Q: What does SevenNet-0+D3(BJ) (machine-learned potential) give for ordered Ca3Si0.5Ge0.5O (Imm2)?
A: The energy of mixing from Ca3SiO and Ca3GeO in the Imma structure is -1.647 meV/atom.